Crystal & Case & Method & Remark & Result \\
\hline
otherwise H-covered Si(001)-2×1 & band of the symmetric Si-H stretch of SiH3 bonded to Si (one mode per cell) at the reacting site after the step SiH3Cl(g) → SiH3* + Cl* (at the two atoms of one dimer (bare Si and bare Si)), 2.4 nm² cell & r2SCAN+rVV10 & not checked against measurements; the product may have lower forms & IR intensity per cell with the field normal to the surface 16 km/mol \\
free-standing (001) slab of monoclinic (P21/c) HfO$_{2}$ with 6 cation layers & 2×1 cell, bare, Al–F codoped (1 Al for Hf, 1 F for O) per 53 Å² cell, dopants in the second cation layer & LDA on r2SCAN+rVV10 geometries & the same calculation in r2SCAN+rVV10 missed its lab check & E$_{seg}$ (referenced to the film center, negative if favorable) -0.295 eV per Al \\